Calculated properties

PBEsol+DMFT run on PtCo₂Ir₂Al₅ (space group Cm, monoclinic) finished: maximum short-time (τ = 0) d-shell moment = 1.366 Bohr magnetons
PBEsol+DMFT run on LaNiO3 (space group R-3c), (11-20) surface, 5.4 Å film finished: maximum short-time (τ = 0) d-shell moment = 1.376 Bohr magnetons
PBEsol+DMFT run on LaCu₂O₄ (space group I4₁/a, tetragonal), neutral He in an interstitial position, supercell of 28 atoms finished: maximum short-time (τ = 0) d-shell moment = 0.899 Bohr magnetons
PBEsol+DMFT run on LuCu₂O₄ (space group I4₁/a, tetragonal), Cd-for-Cu substitution, 1 in every 8 substituted finished: maximum short-time (τ = 0) d-shell moment = 0.877 Bohr magnetons
PBEsol+DMFT run on alpha-Cu₃V₂O₈ (remark: doubtful: differences from other cells or methods may come from unequal k-meshes, smearings or other settings) finished: maximum short-time (τ = 0) d-shell moment = 0.962 Bohr magnetons